| compound | space group | system | theory | remark | result |
|---|---|---|---|---|---|
| CSi | F-43m, cubic | (111) coherent twin boundary, periodic rotation twins 36 Å apart, stretched 3% perpendicular to the twin plane, work against the corresponding constant stress counted | DFT-r2SCAN | not checked against measurements | computed reference band gap, defect-free bulk 1.634 eV |
| amorphous GaZnO_x (Ga/Zn = 5/1) | - | O atom (bonded to 2 Ga and 1 Zn; to 3 Ga and 1 Zn without the defect; 2.82 Å from the defect) at interstitial H (charge -1; as a hydroxyl; nearest metals Zn at 2.4 Å, Ga at 2.4 Å, Ga at 2.9 Å, Ga at 3.1 Å and Ga at 3.6 Å) | LAK on r2SCAN geometries | such values missed their lab check; a learned potential made the glass; metals trap two of the electrons, and in HSE06 such forms are almost never as stable as charge +1; includes a lasting rearrangement of the glass | ¹⁷O quadrupolar coupling constant C_Q 5.22 MHz |
| amorphous phase of In-Ga-Zn-O with 1:2:1 cation stoichiometry | - | Ga atom (neighbours O at 1.84, 1.87 and 1.95 Å; nearest metal Zn at 2.94 Å; 1.9 Å from the defect) with the most spin in its sphere at an O vacancy (charge +1; the missing O was bonded to 3 Ga; nearest metals Ga at 1.8 Å, Ga at 1.9 Å, Ga at 2.1 Å, Zn at 2.7 Å and Ga at 3.6 Å) | LAK on r2SCAN geometries | not checked against measurements; a learned potential made the glass; the isotropic part lacks core polarization; this form is never the stable one in HSE06 | isotropic ⁶⁹Ga hyperfine interaction A_iso 2830 MHz; smallest-magnitude ⁶⁹Ga A-tensor principal value 2744 MHz; ⁶⁹Ga HFC tensor principal value of intermediate magnitude 2746 MHz; principal ⁶⁹Ga hyperfine coupling constant of largest magnitude 2998 MHz |
| wurtzite AlN doped with Be on 18.8% of cation sites and charge-compensated by vacancies on 6.25% of the N sites | - | 0 GPa, Al39Be9N45 quasirandom supercell, single configuration | DFT-r2SCAN | the same calculation in r2SCAN+rVV10 missed its lab check | squared thickness-mode coupling factor k_t² 6.4 % |
| polar o-HfO2 with 9.38% of the cations replaced by Ti | - | 0 GPa, Hf29Ti3O64 quasirandom supercell, single configuration | DFT-HSE06 | not checked against measurements | isotropic aggregate bulk modulus, (KV + KR)/2 176 GPa; VRH shear modulus 104 GPa |
| amorphous phase of In-Ga-Zn-O with 5:1:3 cation stoichiometry | - | O atom (bonded to 2 In and 2 Zn; 3.36 Å from the defect) at an O vacancy holding one H (charge +1; as H on metal; the missing O was bonded to 3 In and 1 Zn; nearest metals Zn at 1.6 Å, In at 2.1 Å, In at 2.6 Å, Zn at 3.0 Å and In at 3.0 Å) | HSE06 on r2SCAN geometries | such values missed their lab check; a learned potential made the glass | ¹⁷O quadrupolar coupling constant C_Q 1.44 MHz |
| aqueous-phase reaction of H2O with the hydrogen-terminated Si10 cage that cleaves the Si(OH)F-Si bond at an edge site representing the (100) surface | - | in neat water with 3 additional explicit waters, direct route without adduct formation | r2SCAN-D4/SMD//B3LYP-D4 | this method missed its lab check | ΔG‡(25 °C, largest rise from reactants or any earlier minimum) 68.3 kJ/mol; log10 of the Eyring rate constant per bond (s⁻¹) in pure water at 25 °C 0.8 |
| pseudomorphic Ag on Ir(100) | - | - | RPBE | the same calculation in r2SCAN+rVV10 missed its lab check on wetting | wetting energy per atom for monolayer 1 (relative to unstrained bulk metal, negative if wetting is favorable) -0.45 eV; energy cost per atom of growing monolayer 2 from strain-free bulk metal 0.03 eV; energy cost per atom of growing monolayer 3 from strain-free bulk metal 0.07 eV; Δγ for the first monolayer, bulk-metal reference -0.95 J m⁻²; first-layer binding energy per atom with respect to isolated gas-phase atoms (positive if bound) 2.47 eV; burial energy per atom of the first monolayer, below the substrate's top layer 1.57 eV |
| amorphous In-Zn oxide (In:Zn = 5:1) | - | Zn atom (bonded to 5 O at 2.03 to 2.16 Å), defect-free, quenched sample 2 | LAK on r2SCAN geometries | such values missed their lab check; a learned potential made the glass | ⁶⁷Zn quadrupole coupling constant (C_Q) 22.8 MHz |
| sapphire (Al2O3) | - | V_Al defect, total spin moment of 2 μB in the -1 charge state and 1 μB in the -2 charge state, with a metastable structure in the -1 charge state | DFT-r2SCAN | less sure for a partly filled level; such values missed their lab check | relaxation energy in charge state -1, from the equilibrium geometry of charge state -2 0.53 eV; Huang–Rhys factor in charge state -1, starting from the geometry of charge state -2 6.9; effective phonon energy at charge -1, -1/-2 configuration coordinate 43 meV; relaxation energy in charge state -2, from the equilibrium geometry of charge state -1 0.61 eV; Huang–Rhys factor in charge state -2, starting from the geometry of charge state -1 8.4; effective phonon energy at charge -2, -1/-2 configuration coordinate 45 meV |
| amorphous In-Ga-Zn oxide (In:Ga:Zn = 3:1:1) | - | O atom (bonded to 4 In at 2.13 to 2.30 Å), defect-free, quenched sample 4 | r2SCAN with semicore states | such values missed their lab check; a learned potential made the glass | ¹⁷O quadrupolar coupling constant C_Q 2.07 MHz |
| N_O defect in melt-quenched amorphous InGaZnO4 (quench rate: 270 K/ps) | - | first coordination shell of the O site before defect formation: Ga 1.87 Å, Zn 2.03 Å, Zn 2.05 Å, In 2.26 Å | DFT-HSE06 | a learned potential made the glass; not checked against measurements, and a related check on crystals missed; the RPA puts such levels lower in energy; one site in one model | E_CBM - E(+/-) 1.10 eV |
| hexagonal La2O3 | P-3m1, trigonal | Ta_i defect | DFT-HSE06 | a lower state may be missing; spin-orbit coupling matters here, and is left out; less sure for a partly filled d or f shell; r2SCAN misplaces the host's 4f levels; the host's gap may be too narrow; this method missed its lab check | E(3+/2+) - E_VBM 3.69 eV; E_CBM - E(3+/2+) 1.59 eV; E(2+/+) - E_VBM 3.93 eV; E_CBM - E(2+/+) 1.34 eV |
| Si–O bond cleavage in Si(OH)2F-OSiH3 (a cluster model of SiO2) by H2PO4⁻ in aqueous solution | - | 3 additional explicit water molecules, 1 M etchant, associative mechanism | ωB97M-V/SMD//B3LYP-D4 | this method missed its lab check; in ωB97M-V/SMD it lies below a neighboring minimum, so is no barrier from that side | Gibbs free energy of the second transition state (H transfer) relative to the separated reactants at 25 °C 38.3 kJ/mol |
| H_O (one H on an O site) in amorphous In-Ga-Zn oxide with In:Ga:Zn = 10:1:1 | - | defect charge +1, In–H bond of 1.73 Å, H to nearest O 2.56 Å | DFT-r2SCAN | a learned potential made the glass; this method's wavenumbers just missed their lab check | highest H vibrational frequency in the harmonic approximation 1743 cm⁻¹; QTAIM charge of H -0.31 e |
| isolated neutral Br–Y diatomic system | - | positive sign corresponds to δ+ on Y, lowest electronic state obtained | scalar-relativistic r2SCAN | - | electric dipole moment μ(r = 0.3 Å) -1.56 D; electric dipole moment μ(r = 0.35 Å) -1.50 D; electric dipole moment μ(r = 0.4 Å) 0.74 D; electric dipole moment μ(r = 0.45 Å) 0.42 D; electric dipole moment μ(r = 0.5 Å) 1.99 D; electric dipole moment μ(r = 0.6 Å) 1.51 D |